Within LAK on r2SCAN geometries, an O atom (bonded to 4 In; 2.76 Å from the defect) at an O vacancy with one H 2.4 Å away (charge -1; as H on metal; the missing O was bonded to 1 In and 2 Zn; the metals nearest to the vacant site are Zn at 1.5 Å, Zn at 1.6 Å, In at 2.4 Å, Zn at 2.8 Å and Zn at 2.9 Å) in amorphous In-Ga-Zn oxide (In:Ga:Zn = 5:1:6) (remark: such values missed their lab check; a learned potential made the glass; it may ionize in a larger cell; metals trap two of the electrons, and in HSE06 such forms are almost never as stable as charge +1) is found to have a C_Q(¹⁷O) of -1.58 MHz.
Within HSE06 on r2SCAN geometries, an O atom (bonded to 2 In and 2 Ga; 3.95 Å from the defect) at an O vacancy (charge 0; the missing O was bonded to 2 In and 2 Ga; nearest metals In at 1.8 Å, Ga at 2.1 Å, Ga at 2.1 Å, In at 2.6 Å and Ga at 3.3 Å) in a-In-Ga-O (cation ratio In:Ga = 1:2) (remark: such values missed their lab check; a learned potential made the glass) is found to have a C_Q(¹⁷O) of -1.70 MHz.
An O atom (bonded to 4 In; 3.90 Å from the defect) at an O vacancy with one H 3.3 Å away (charge -1; as H on metal; the missing O was bonded to 3 In; the metals nearest to the vacant site are In at 1.4 Å, In at 1.9 Å, In at 2.3 Å, In at 3.1 Å and In at 3.8 Å) in amorphous In2O3 (a-In2O3) was studied in LAK on r2SCAN geometries (remark: such values missed their lab check; a learned potential made the glass; metals trap two of the electrons, and in HSE06 such forms are almost never as stable as charge +1), where its C_Q(¹⁷O) equals 2.39 MHz.
Within r²SCAN, an O atom (bonded to 1 In and 2 Ga; 2.59 Å from the defect) at an O vacancy holding one H (charge -1; as H on metal; the missing O was bonded to 1 In and 3 Ga; nearest metals Ga at 1.8 Å, Ga at 2.0 Å, In at 2.5 Å, Ga at 2.5 Å and Ga at 3.1 Å) in amorphous InGaZnO_x (In/Ga/Zn molar ratio 1/4/1) (remark: such values missed their lab check; a learned potential made the glass; metals trap two of the electrons, and in HSE06 such forms are almost never as stable as charge +1) is found to have a C_Q(¹⁷O) of 5.57 MHz and a quadrupolar asymmetry parameter η_Q of 0.54.
An O atom (bonded to 3 In; 2.44 Å from the defect) at interstitial H (charge -1; as H on metal; nearest metals Zn at 1.6 Å, In at 1.9 Å, In at 2.3 Å, Zn at 3.0 Å and Zn at 3.5 Å) in amorphous In-Ga-Zn oxide (In:Ga:Zn = 3:1:1) was studied in r²SCAN (remark: such values missed their lab check; a learned potential made the glass; usually not the lowest form at this charge), where its C_Q(¹⁷O) equals 3.67 MHz and its quadrupolar asymmetry parameter η_Q equals 0.29.
An O atom (bonded to 2 Ga and 1 Zn; 3.49 Å from the defect) at an O vacancy holding one H (charge +1; as H on metal; the missing O was bonded to 2 Ga and 1 Zn; nearest metals Ga at 1.8 Å, Zn at 2.0 Å, Ga at 3.1 Å, Ga at 3.5 Å and Zn at 3.6 Å) in amorphous Ga-Zn oxide (Ga:Zn = 1:1) was studied in HSE06 on r2SCAN geometries (remark: such values missed their lab check; a learned potential made the glass), where its C_Q(¹⁷O) equals 6.28 MHz.
An O atom (bonded to 3 In and 1 Zn; 3.51 Å from the defect) at an O vacancy holding one H (charge -1; as H on metal; the missing O was bonded to 4 In; nearest metals In at 1.7 Å, In at 2.4 Å, In at 2.4 Å, In at 2.8 Å and Zn at 3.4 Å) in amorphous In-Zn oxide (In:Zn = 5:1) was studied in HSE06 on r2SCAN geometries (remark: such values missed their lab check; a learned potential made the glass; metals trap two of the electrons, and in HSE06 such forms are almost never as stable as charge +1), where its C_Q(¹⁷O) equals -1.47 MHz.
Within LAK on r2SCAN geometries, an O atom (bonded to 1 Ga and 3 Zn; 3.79 Å from the defect) at an O vacancy (charge 0; the missing O was bonded to 1 Ga and 3 Zn; nearest metals Zn at 1.4 Å, Zn at 1.8 Å, Zn at 1.8 Å, Ga at 3.2 Å and Zn at 3.2 Å) in a-Ga-Zn-O (cation ratio Ga:Zn = 1:2) (remark: such values missed their lab check; a learned potential made the glass; includes a lasting rearrangement of the glass) is found to have a C_Q(¹⁷O) of 3.13 MHz.
An O atom (bonded to 2 In and 1 Ga at 1.85 to 2.17 Å) in amorphous InGaZnO_x (In/Ga/Zn molar ratio 3/2/1) (no defects, quench #6) was studied in LAK on r2SCAN geometries (remark: such values missed their lab check; a learned potential made the glass), where its C_Q(¹⁷O) equals 4.64 MHz.
An O atom (bonded to 2 In and 2 Zn at 1.99 to 2.21 Å) in amorphous In-Zn oxide (In:Zn = 1:2) (defect-free, quenched sample 5) was studied in r2SCAN with semicore states (remark: such values missed their lab check; a learned potential made the glass), where its C_Q(¹⁷O) equals 2.86 MHz.
An O atom (bonded to 1 In and 2 Ga; to 1 In and 3 Ga without the defect; 2.88 Å from the defect) at interstitial H (charge +1; as a hydroxyl; nearest metals Ga at 2.5 Å, In at 2.6 Å, Ga at 2.6 Å, Ga at 2.7 Å and In at 2.8 Å) in a-In-Ga-O (cation ratio In:Ga = 1:5) was studied in r²SCAN (remark: such values missed their lab check; a learned potential made the glass), where its C_Q(¹⁷O) equals 3.54 MHz and its quadrupolar asymmetry parameter η_Q equals 0.64.
Within LAK on r2SCAN geometries, an O atom (bonded to 3 In and 1 Ga; 3.52 Å from the defect) at an O vacancy holding one H (charge +1; as H on metal; the missing O was bonded to 3 In and 1 Ga; nearest metals Ga at 2.0 Å, In at 2.1 Å, In at 2.2 Å, In at 2.4 Å and In at 3.6 Å) in amorphous In-Ga oxide (In:Ga = 3:1) (remark: such values missed their lab check; a learned potential made the glass) is found to have a C_Q(¹⁷O) of -2.21 MHz.